First-principles data

When N on O's site next to interstitial H in alpha-quartz SiO2 (space group P3221) (net spin 1 μB at charge +1 and 0 μB at charge 0) is calculated with HSE06 hybrid DFT, the mass-weighted displacement ΔQ between the charge states (+1/0) is 1.89 amu^½ Å and the largest displacement of an atom between the charge states (+1/0) is 0.17 Å.

When NH₂NH on the (211) surface of iridium precovered with 9.1 NH species per nm² (1.09 nm² cell) is calculated with rev-vdW-DF2 (remark: the layer rearranges into a higher form than its reference, and a lower one may exist), the net Bader charge on the adsorbate is -0.20 e, the work function change on adsorption is -0.02 eV and the highest harmonic wavenumber of the adsorbate is 3343 cm-1.